DFT results

Q: What does DFT-PBEsol give for Ta<sub>3</sub>Mo<sub>5</sub> (Fmmm, #69)?
A: The lowest ω<sub>opt</sub>(Γ) (< 0 if imaginary) is 135.5 cm-1, the electron-phonon coupling constant λ is 0.259 and the mean free path of electrons at 300 K is 17.64 nm.